Calculated properties

AuF2 [Immm, orthorhombic], at 300 K / r2SCAN+rVV10 / ω at 50% κph accumulation 56 1/cm / ω at 90% κph accumulation 139 1/cm
K2NaGaAs2 [Ibam], at 300 K / r2SCAN+rVV10 / ω at 50% κph accumulation 44 1/cm / ω at 90% κph accumulation 123 1/cm